formula  symmetry  functional  remark  result
Cu2ScLuO2Se2  P4mm, tetragonal  PBEsol  without LO-TO splitting  top zone-centre optical mode 553 1/cm
Zr3Pt6Fe2Co  C2/m  PBEsol+DMFT  -  maximum dynamically screened moment of a d shell in the paramagnetic state 1.818 Bohr magnetons; largest instantaneous d-electron local moment 2.304 Bohr magnetons
Be4Te3Se  Amm2  r²SCAN  -  one-third of the trace of the high-frequency dielectric tensor 6.297; polarization-averaged long-wavelength refractive index 2.509
Al5NPAs3  Cm  r2SCAN+D3(BJ)-ATM  -  formation energy from the elements -0.68 eV atom⁻¹